First-principles data

| Formula | Space group | Method | Formation energy from the elements [eV per atom] | observed |
|---|---|---|---|---|
| Sc2Zr3Pb2B8 | P-6m2 | DFT-r2SCAN | -0.84 | - |
| Ti₈ON₄ | P-4m2 | DFT-r2SCAN | -1.70 | - |
| Na₇Li | P4/nmm | DFT-r2SCAN | 0.00 | - |
| NbAg₃Po₄ | P-43m | r2SCAN+rVV10 | -0.04 | - |
| NiTe2 | Pa-3 | DFT-r2SCAN | -0.16 | NiTe2 (P-3m1): formation enthalpy = -21 kcal/mol (298 K) |
| Be | P6₃/mmc | r2SCAN+rVV10 | 0.03 | - |
| CdSnF₆ | P4₂/n | r2SCAN+rVV10 | -2.66 | - |
| Ba₂Y₂Sc₆In₄O₃ | I-4m2 | DFT-r2SCAN | -1.45 | - |
| TaPd₂ | C2/m | DFT-r2SCAN | -0.45 | - |
| Nd₆Zn₅ | Immm | r2SCAN+rVV10 | -0.26 | - |
| CsInS₂ | C2/c | DFT-HSE06 | -1.10 | - |
| NiRu₄Al₅ | P4/m | DFT-r2SCAN | -0.75 | - |
| Sc4CoRu3 | I4/mmm | DFT-r2SCAN | -0.50 | - |
| Al₅As₃S₃ | P2₁ | r2SCAN+rVV10 | -0.87 | - |
| Ti₆C₅O | P4/mmm | DFT-PBEsol | -1.22 | - |
| LaTa2W2O11Cl2 | I4/mmm | r2SCAN+D4 | -2.71 | - |
| PtTe2 | Pnnm | DFT-r2SCAN | -0.24 | PtTe2 (P-3m1): formation enthalpy = -14 kcal/mol (298 K) |
| CuTh₂Nb₃O₁₂ | C2/c | DFT-r2SCAN | -3.08 | - |
| Cs2NaTaTe4 | I-42m | r2SCAN+rVV10 | -0.92 | - |
| MgO | I-43m | r2SCAN0 | -2.28 | MgO (Fm-3m): formation enthalpy = -601.7 kJ/mol (298 K, coarse-crystalline) |
| Cs₂TcO₃F₃ | R3m | DFT-r2SCAN | -2.33 | - |
| HfTa₂C₃ | Pmmn | DFT-r2SCAN | -0.85 | - |
| LaHfTaO₆ | Pmc2₁ | DFT-r2SCAN | -3.61 | - |
| KB₄CN₃ | Cmcm | DFT-r2SCAN | -1.01 | - |
| Ba₄Sb₂O | I4mm | DFT-r2SCAN | -1.79 | - |
| BaTa2Se4 | Pbcn | r2SCAN+rVV10 | -1.29 | - |
| CaNiSn | Pnma | DFT-r2SCAN | -0.50 | - |
| Y₃O₂ | P6₃/mmc | DFT-PBEsol | -2.35 | - |
| Zn₈Ge₃SiO₁₆ | P2 | DFT-r2SCAN | -1.86 | - |
| ZrNiAsP | P4/nmm | DFT-r2SCAN | -0.85 | - |
| Ge₃Ir₂Te₃ | R-3 | r2SCAN+rVV10 | -0.36 | - |
| NaSn₂O₃(OH)₃ | Cm | r2SCAN+rVV10 | -1.61 | - |